First-principles data

β-Ga2O3 (010) surface without adsorbates, surface Ga atom (bonded to H and 3 O; level with the adsorbate-free surface's top heavy atom) beside reacted trisilylamine (split into H8NSi3 (on Ga and O) and H (on Ga)), coverage 0.73 × 10¹⁴ cm⁻²; r2SCAN+rVV10 (remark: the surface is metastable, as it has a lower form; other products may be lower); d(Ga–H): 1.53 angstrom; distance from Ga to its nearest bonded O neighbour: 1.83 angstrom; largest bonded Ga–O distance: 1.98 angstrom